Calculated properties

r²SCAN+rVV10 gives Pb2ThS4 (lead thorium sulfide) (space group No. 122) a mass per unit volume of 7.74 g cm⁻³, a ΔE vs. competing phases of 65 meV/atom and an E_coh of 4.87 eV atom⁻¹.
r2SCAN gives the Li-Mg compound LiMg (space group No. 227) a mass per unit volume of 1.23 g cm⁻³, an E_coh of 1.67 eV atom⁻¹ and a D(EF) of 0.336 per eV per atom.